DFT results

r²SCAN+rVV10 shifted to the HSE06 gap gives B₂Hg₃O₆ in R-3c, no. 167 a n(E ⊥ c) at 589 nm of 2.13 and a refractive index n in the crystallographic c direction at λ = 589 nm of 1.84.

r2SCAN meta-GGA gives CrMo₂W in P4/mmm, no. 123 a n(W 5d) per atom summed over filled states of 4.8, a DOS-weighted average of E − E_F over occupied W 5d states of -3.07 eV, a n(Mo 4d) per atom summed over filled states of 5.2, a DOS-weighted average of E − E_F over occupied Mo 4d states of -2.96 eV, a n(Cr 3d) per atom summed over filled states of 5.1 and a DOS-weighted average of E − E_F over occupied Cr 3d states of -2.27 eV.

r2SCAN meta-GGA gives PtRh₂Sn₄ in C2/m, no. 12 a CIE L* of 78, a CIELAB red-green coordinate a* of 0.00, a color parameter b* of 6 and a colour coordinate C* (CIELAB) of 6.

r2SCAN meta-GGA gives FeGe₂NiY in I-4m2, no. 119 a mean combined spin moment of each Fe atom and the polarization it induces of 2.43 μB.

r²SCAN shifted to the HSE06 gap gives CsRhF5 in Imma a static refractive index n(0) of 1.64, a high-frequency relative permittivity of 2.71, a refractive index at a wavelength of 589 nm of 1.69, a long-wavelength Δn of 0.007, a birefringence at 589 nm of 0.039 and an E_onset (direct absorption, α = 1/μm) of 3.35 eV.

r²SCAN+rVV10 predicts that La4IrTe3 in P2/c has a resistivity–mean free path product along the worst axis of 87.2 ×10⁻¹⁶ Ω m² and a transport spin polarisation of -16 %.

r²SCAN+rVV10 gives AuCl₂IK₄ in P2/m, no. 10 an energy separation between the two highest valence bands of 0.72 eV.

r2SCAN meta-GGA gives BGaH₅NO₉P₂ in P2₁/c, no. 14 an energy separation between the two highest valence bands of 0.00 eV.

r2SCAN meta-GGA predicts that Au₈Mg₂Sb in C2/m, no. 12 has a DOS at the Fermi level of 0.30 per eV per atom.

r2SCAN meta-GGA gives HfNi₂Sb₂Sc in I-42d, no. 122 an average Bader charge of Sc of 1.52 e, an average Bader charge of Hf of 1.58 e, an average Bader charge of Ni of -0.86 e and an average Bader charge of Sb of -0.68 e.

r2SCAN meta-GGA predicts that K₂O₈PbSe₂ in R-3m, no. 166 has a conduction-band effective mass of 0.61 m₀.

r2SCAN meta-GGA predicts that Al₄PtZn in I4₁/amd, no. 141 has a resistivity–mean free path product along the worst axis of 11.8 ×10⁻¹⁶ Ω m².

HSE06 hybrid DFT gives PaCl5 in C2/c a calculated direct band gap of 3.83 eV, a calculated band gap including spin-orbit coupling of 3.61 eV and a calculated spin-orbit-corrected direct band-gap energy of 3.61 eV.

r2SCAN meta-GGA gives double perovskite Ba₂LuO₆Sb a barium electric field gradient (V_zz) of 0.00 ×10²¹ V/m², a lutetium electric field gradient (V_zz) of 0.00 ×10²¹ V/m², an antimony electric field gradient (V_zz) of 0.00 ×10²¹ V/m², an oxygen electric field gradient (V_zz) of 7.14 ×10²¹ V/m², an electric field gradient asymmetry η at the oxygen nucleus of 0.00 and an absolute value of the nuclear quadrupole coupling constant of oxygen of 4.42 MHz.

r2SCAN meta-GGA gives Al₃NZr₅ in P6₃/mcm, no. 193 a formation energy of -0.80 eV atom⁻¹.

r2SCAN meta-GGA predicts that Ga₄Mg₂Zn₅ in Immm, no. 71 has a bare intraband plasma frequency ħω_p of 5.12 eV, a ħω of the lowest plasmon of 13.00 eV, a plasmonic FOM (−Re ε/Im ε) at 633 nm of 0.57, a solar absorptance at zero transmittance of 24 %, a visible light transmission (VLT) through a 10 nm film of 9 % and a width of the hyperbolic frequency range of 0.00 eV.

r2SCAN meta-GGA predicts that Mn₄ScW in F-43m, no. 216 has a scandium electric field gradient (V_zz) of 0.69 ×10²¹ V/m², an electric field gradient asymmetry η at the scandium nucleus of 0.70, an absolute value of the nuclear quadrupole coupling constant of scandium of 3.66 MHz, a frequency of the uppermost Sc NQR line of 0.742 MHz, a tungsten electric field gradient (V_zz) of 4.26 ×10²¹ V/m² and an electric field gradient asymmetry η at the tungsten nucleus of 0.09.

r2SCAN meta-GGA predicts that Ca2PtCu in P21/m has a formation energy of -0.62 eV atom⁻¹.

r2SCAN meta-GGA gives ScCu2Ge2 in I4/mmm a mean Sc Bader volume of 12.0 Å³, a mean Cu Bader volume of 13.6 Å³ and a mean Ge Bader volume of 19.5 Å³.

r²SCAN+U predicts that Cl₆Fr₂U in P-3m1, no. 164 has a saturation magnetization of 0.075 T.

r2SCAN meta-GGA predicts that Cs₃F₉Hg₂ in P-3m1, no. 164 has a mean Cs Bader volume of 34.3 Å³, a mean Hg Bader volume of 15.4 Å³ and a mean F Bader volume of 16.2 Å³.

r²SCAN+rVV10 predicts that RbAuS in Cmcm has a m_h* (∥ c) of 0.58 m₀, a hole effective mass along a of 1.4 m₀ and a m_h* (∥ b) of 3.4 m₀.

r2SCAN meta-GGA predicts that N₇ScSi₄Sr in P6₃mc, no. 186 has an energy separation between the two highest valence bands of 0.30 eV.

r2SCAN meta-GGA predicts that AuO₆RhSr₂ in C2/m, no. 12 has an atomic volume of 13.8 Å3/atom.